According to BLYP, Mg2S3O in P21 has a calculated Eg of 1.7 eV.